{"formula": "Sr2MgIr4Sn3", "sg": "P-4m2", "case": "193Ir Mössbauer spectrum", "xc": "DFT-r2SCAN", "mean isomer shift against Ir metal [mm/s]": -0.03}
{"formula": "Zr2TiIr9", "sg": "P4/mmm", "case": "193Ir Mössbauer spectrum", "xc": "DFT-r2SCAN", "mean isomer shift against Ir metal [mm/s]": 0.65}